Formula & Space group & Theory & Refractive index & Birefringence \\
\hline
lithium cyanamide & #139 & r2SCAN, of the electrons alone, at long wavelengths & 1.742 & 0.444 \\
O₂₄Pr₄Rh₇Sc₅ & #4 & r2SCAN, of the electrons alone, at long wavelengths & 2.820 & 0.281 \\
sodium tetrafluoroaluminate & #30 & r2SCAN, of the electrons alone, at long wavelengths & 1.364 & 0.011 \\
FNa₂P₃Th₂ & #160 & r2SCAN, of the electrons alone, at long wavelengths & 2.790 & 1.100 \\
AlF₆Ga₂K & #225 & r2SCAN, of the electrons alone, at long wavelengths & 1.670 & 0.000 \\
KCuThS3 & Cmcm & r2SCAN, of the electrons alone, at long wavelengths & 2.270 & 0.484 \\
ZrVO3(PO4) & P213 & r2SCAN, of the electrons alone, at long wavelengths & 1.817 & 0.000 \\
Ca4MgSi2N6 & Fddd & r2SCAN, of the electrons alone, at long wavelengths & 2.168 & 0.023 \\